| crystal | system | method | remark | thermodynamic transition level (0/-1) with respect to the valence band maximum of orthorhombic Hf0.5Zr0.5O2 [eV] | thermodynamic transition level (-1/-2) with respect to the valence band maximum of orthorhombic Hf0.5Zr0.5O2 [eV] |
|---|---|---|---|---|---|
| O vacancy near the interface of orthorhombic Hf0.5Zr0.5O2(100) on amorphous SiO2 | 5.7 Å from interface 2 on the o-Hf0.5Zr0.5O2 side, site with 2 Hf and 1 Zr neighbours | r2SCAN | one site in one model; a metastable level in HSE06; the same calculation in HSE06 missed its lab check | 4.20 | 4.14 |